Calculated properties

- VHfS$_2$Se$_2$ (P$\bar{3}$m1, No. 164): rVV10 (remark: without LO-TO splitting) highest optical phonon frequency at Γ 327 cm-1
- Cu3BrI2 (Imm2): PBEsol lowest zone-centre optic mode frequency (negative when imaginary) 43.55 cm-1
- Ni$_2$PtRu$_6$ (P$\bar{3}$m1, No. 164), at 3 GPa: r²SCAN+SOC cell volume per atom 13 Å3/atom
- Al$_2$Au$_2$Ba (C2/m, No. 12), at 0.5 GPa: r2SCAN R(589 nm) 67.00 %, real part of the complex refractive index at 589 nm 1.612, optical extinction coefficient at a wavelength of 589 nm 3.566, real part of the complex refractive index at 193 nm 1.159, optical extinction coefficient at a wavelength of 193 nm 1.767
- AlGa$_3$TeSe$_3$ (P3m1, No. 156), at 3 GPa: rev-vdW-DF2 cell volume per atom 24 Å3/atom
- NiRu$_2$Nb (P4/mmm, No. 123), -2.4% biaxial strain in the (100) plane: OFR2 calculated E$_g$ 0.0 eV
- GaAlCoLa (Cmc2$_1$, No. 36), on the lattice of YCoAlGa: TM mean density of states in a window of roughly ±0.2 eV centred on E$_F$ 0.532 states/eV per atom
- Ag$_3$Nb$_5$ (Cmm2, No. 35): r²SCAN+SOC (remark: doubtful: it includes the strain energy of another functional's geometry) formation energy from the elements 0.1 eV/atom
- ScNaAs$_2$O$_7$ (C2, No. 5), -1% biaxial strain in the (001) plane: BLYP E$_{strain}$ 1.054 meV/atom, mean in-plane stress (negative in compression) -1.209 GPa
- PbPt$_6$Ta (Cmmm, No. 65), Cmmm order: EAM (force field) (remark: doubtful: it relaxed to a cell whose proportions differ from the given one's by over 8%) cell volume per atom 18 Å3/atom
- C$_{11}$H$_{15}$CuCl$_2$N$_2$O$_2$ (P1, No. 1), at 4 GPa: PET-MAD-S 1.6+D3(BJ) (machine-learned potential) cell volume per atom 8 Å3/atom
- CoLu (Pm$\bar{3}$m, No. 221): LDA (remark: doubtful: it includes the strain energy of another functional's geometry) energy difference ΔE with respect to the Cmcm phase 54.65 meV/atom
- Si$_5$Ge$_4$Sn (Imm2, No. 44), -2.4% uniaxial strain along [001]: PBEsol calculated E$_g$ 0.0 eV
- cubic lead zirconium oxide: PBEsol electron band mass 0.27 mₑ
- InBi (P-6m2), +2% uniaxial strain along [0001], other dimensions held: LDA (remark: doubtful: the k-mesh, or the interpolation on it, may be too coarse) mean density of states in a window of roughly ±0.2 eV centred on E$_F$ 0.549 states/eV per atom
- ZnCo$_3$Ca$_2$ (R$\bar{3}$m, No. 166): SevenNet-0 (machine-learned potential) C44 17.26 GPa, polycrystalline Poisson's ratio ν (Hill average) 0.356, longitudinal acoustic velocity (polycrystalline average) 4.393 km/s, polycrystalline transverse sound velocity 2.076 km/s, Debye temperature from elastic wave velocities 273.3 K